First-principles data

crystal  system  theory  remark  initial-state Si 2p binding-energy shift caused by the defect (one atom 3.9 Å from the defect's centre) [eV]  initial-state Si 2p binding-energy shift caused by the defect (one atom 4.0 Å from the defect's centre) [eV]  initial-state O 1s binding-energy shift caused by the defect (mean over 2 atoms 4.0 Å from the defect's centre) [eV]
nitrided SiO2 on Si(001)  Si dangling bond (backed by three Si, a centre of the Pb family) (charge -1; 1.0 Å into the Si from the interface; nearest its centre are Si at 0.0 Å, Si at 2.3 Å and Si at 2.4 Å) in a stack  PBEsol on HSE06 geometries  atoms' shifts narrowly missed their lab check; one small model of the interface  -0.38  -0.34  -0.39